PBE+D4 gives neutral Cu at an interstitial site in elemental selenium (Se) in P3121 (27-atom cell, chemical potentials of the pure elements) (remark: doubtful: it includes the strain energy of another functional's geometry) a formation energy of 1.44 eV.
DFT-LDA gives a neutral Te interstitial in Bi3SbTe6 in Cm (30-atom cell, from the pure elements) (remark: doubtful: it includes the strain energy of another functional's geometry) a formation energy of 1.02 eV.
DFT-LDA predicts that a neutral Ge vacancy (next to 1 C) in Ge3C in P63mc (32-atom cell, C-rich) (remark: doubtful: it includes the strain energy of another functional's geometry) has a formation energy of 1.36 eV.
MACE-MPA-0 (machine-learned potential) predicts that a neutral missing O atom (site 2 of 2) in BaO9Sr2Ti3 in P-3m1 (30-atom cell, chemical potentials of the pure elements) has a formation energy of 4.95 eV.